Computed values

Cs2TlI5 (I4mm); r2SCAN+rVV10; average volume of cesium atoms by Bader partitioning 42.4 Å3; average volume of thallium atoms by Bader partitioning 24.6 Å3; average volume of iodine atoms by Bader partitioning 52.6 Å3
Y₂RhZn (P4/mmm, No. 123); r2SCAN; closest Y–Rh contact distance 2.97 Å; closest Y–Zn contact distance 3.08 Å
HfGaSi (Cmcm, No. 63); r2SCAN; wavelength of the dip in reflectivity 650 nm; reflectivity at the dip wavelength 45 %
BaAg2SiTeSe3 (P1); r2SCAN+rVV10 shifted to the HSE06 gap; calculated blueshift of the absorption onset from the bandgap 1.14 eV; threshold energy for direct absorption of 10 per micrometer 2.93 eV; direct optical absorption coefficient α at λ = 589 nm 0.59 per μm; photovoltaic efficiency limit of a 0.5 μm film from direct optical transitions 11.6 %
ZrIrPdIn (F-43m, No. 216); r2SCAN; real dielectric function ε_1(633 nm) 1.6; Im(ε) at 633 nm 15
NiTi2S4 (Cm); r2SCAN; closest Ni–S contact distance 2.15 Å; closest Ti–S contact distance 2.37 Å
SrCaSn6 (P-6m2); r2SCAN; size of the Ca NMR quadrupolar coupling C_Q 0.822 MHz; highest zero-field quadrupole resonance frequency of the Ca nuclei 0.176 MHz
Sr₂IrCuAl₄ (Amm2, No. 38), 193Ir Mössbauer spectrum; r2SCAN; Ir isomer shift relative to Ir metal 1.03 mm/s